Se, (001) film, about 11 Å thick
functional: HSE12s
work function: 5.01 eV

AuSrP (P$\bar{6}$m2)
functional: r²SCAN
lattice constant a: 4.335 Å
lattice constant c: 12.80 Å
density: 7.547 g/cm³
mean distance to the nearest neighbour: 2.759 Å
shortest distance between two atoms: 2.503 Å